DFT results

HISS predicts that a regular As-As bond with added H and OH near the interface of Al2O3 on As-terminated In0.5Ga0.5As(001) (1.2 Å deep in In0.5Ga0.5As, interface 1, top As-terminated In0.5Ga0.5As(001)/Al2O3 interface) (remark: one site in one model; a lower structure may be missing; includes a wider rearrangement of the stack; not checked against measurements) has a binding energy (positive if bound) relative to a free H atom and a free OH radical (charge 0 before and after) of 6.71 eV, a binding energy (positive if bound) relative to a free H atom and a free OH radical (Fermi level at the VBM of In0.5Ga0.5As) of 6.65 eV, a binding energy (positive if bound) relative to a free H atom and a free OH radical (Fermi level at mid-gap of In0.5Ga0.5As) of 6.71 eV and a binding energy (positive if bound) relative to a free H atom and a free OH radical (Fermi level at the CBM of In0.5Ga0.5As) of 6.71 eV.